Computed values

Compound & Symmetry & Case & Functional & Mean distance to the nearest neighbour [Å] & Distance between the film's outermost nuclei [Å] & Shortest distance between two atoms [Å] \\
\hline
beta-FeB & Pnma & (001) surface, 6.0 Å film & DFT-PBE & 1.902 & 4.929 & 1.671 \\
RhTe2 & Pnnm & (100) surface, 8.1 Å film & DFT-PBEsol & 2.549 & 7.555 & 2.507 \\
In2Ga3As5 & C2 & (100) surface, 18.5 Å film & DFT-PBEsol & 2.514 & 17.10 & 2.432 \\
Li2Ag5 & C2/m & (100) surface, 9.6 Å film & DFT-PBE & 2.766 & 8.817 & 2.693 \\